First-principles data

When the band of the twist of CH2 bonded to C and Ru (mixed with the rock of CH2 bonded to C and Ru; the lower in wavenumber of 2 such; one mode per cell) at the reacting site after the step Ru(dmbd)(CO)3 → Ru(dmbd)(CO)2* + CO* (dmbd = 2,3-dimethylbutadiene) on bare Mo(110) (1.1 nm² cell) is calculated with r2SCAN+rVV10 (remark: the product may have lower forms), the share of the named motion in the band is 54 %. We ran r2SCAN+rVV10 on the band of the bend of CH bonded to two C and Ru (mixed with the C-C stretch of CH bonded to two C and Ru; the highest in wavenumber of 6 such; 2 modes per cell) at the reacting site after the step RuCp2 → Ru(C5H5)* + C5H5* on Ir(111)-(2×2)-O (fcc hollow, 1/4 ML) (A_cell = 1.0 nm²) (remark: the product may have lower forms) and found that its share of the named motion in the band is 58 %. We ran r2SCAN+rVV10 on the band of the Hf-O stretch of OH bonded to Hf (mixed with the bend of OH bonded to Hf; the 2nd highest in wavenumber of 3 such; one mode per cell) at the reacting site before the step Hf-O-H* + AlMe3 → Hf-O-AlMe2* + CH4 (earlier: HfCl4 binds at O-H and loses Cl as HCl, then H2O replaces the grafted group's Cl with OH, releasing HCl (three times)) on OH-terminated α-cristobalite SiO2(101) with 4.9 single Si-OH groups per nm² (A_cell = 1.6 nm²) (remark: less sure, as it couples to atoms that were held) and found that its share of the named motion in the band is 51 %. We ran r2SCAN+rVV10 on the band of the Al-O stretch of OH bonded to Al (mixed with the motion of the slab's own bonds; bend of OH bonded to Al; the lower in wavenumber of 2 such; one mode per cell) at the reacting site before the step O-H* + HfCl4 → O-HfCl3* + HCl on amorphous Al2O3 with 7.2 OH per nm² (1.1 nm² cell) (remark: one small patch, and a learned potential made the glass; other bonds also changed, which the equation doesn't show; less sure, as it couples to atoms that were held) and found that its share of the named motion in the band is 38 %. We ran r2SCAN+rVV10 on the band of the bend of NH bonded to C and Si (the lower in wavenumber of 2 such; one mode per cell) at the reacting site before the step O-H* + O-SiH2(NHtBu)* → (O)2SiH2* + tBuNH2 (earlier: SiH2(NHtBu)2 binds at O-H and loses NHtBu as tBuNH2) on amorphous InGaZnO4 with 6.9 OH per nm² (1.2 nm² cell) (remark: one small patch, and a learned potential made the glass) and found that its share of the named motion in the band is 62 %. When the band of the umbrella of CH3 bonded to C (3 modes per cell) at the reacting site after the step Ru(dmbd)(CO)3 → Ru(dmbd)(CO)2* + CO* (dmbd = 2,3-dimethylbutadiene) on bare Al(111) surface (A_cell = 1.1 nm²) is calculated with r2SCAN+rVV10 (remark: the product may have lower forms), the share of the named motion in the band is 63 %. When the band of the bend of CH bonded to two C and Ru (mixed with the C-C stretch of CH bonded to two C and Ru; the 4th highest in wavenumber of 7 such; 6 modes per cell) at the reacting site after the step RuCp2 → Ru(C5H5)* + C5H5* on bare Ru(0001) surface (A_cell = 1.0 nm²) is calculated with r2SCAN+rVV10 (remark: the product may have lower forms), the share of the named motion in the band is 65 %. When the band of the bend of OH bonded to Al and Hf (mixed with the Al-C stretch of CH2 bonded to Al and C; the lower in wavenumber of 2 such; one mode per cell) at the reacting site after the step O-H* + AlEt3 → O-AlEt2* + C2H6 on hydroxylated monoclinic HfO2(-111), with 2.3 terminal OH and 2.3 bridging OH per nm² (1.3 nm² cell) is calculated with r2SCAN+rVV10 (remark: the product may have lower forms), the share of the named motion in the band is 43 %.